DFT results

PbGe3 in P3m1, No. 156 by PET-OMat-S (machine-learned potential) -> bulk modulus 44 GPa
Ce3ZrO8 in P4/mmm, No. 123 by MACE-MPA-0+D3(BJ) (machine-learned potential) -> bulk modulus 200 GPa
Na3Fe3PtO8 in R-3m, No. 166 by PET-OMat-S (machine-learned potential) (remark: not the ground state) -> bulk modulus 95 GPa
KRbCo2F6 in Fm-3m, No. 225 by PET-OMat-S (machine-learned potential) -> bulk modulus 68 GPa
BaHg in Pm-3m by PBE+D3 -> bulk modulus 26 GPa
ordered LaSe0.75S0.25 in Pm-3m, No. 221 by r2SCAN -> bulk modulus 76 GPa
Ga2SeS in P-3m1 by PET-MAD-S 1.6+D3(BJ) (machine-learned potential) -> bulk modulus 37 GPa
fcc gold by revPBE -> bulk modulus 125 GPa [expt.: bulk modulus 165 GPa (typical value)]
V6PdSi in Pm-3 by MACE-MPA-0 (machine-learned potential) -> bulk modulus 171 GPa
TiNb2N3 in C2/m, No. 12 by PBEsol -> bulk modulus 323 GPa
Heusler MnFe2Si by PBEsol -> bulk modulus 265 GPa
PbCaO2 in P-6m2, No. 187 by PBE -> bulk modulus 89 GPa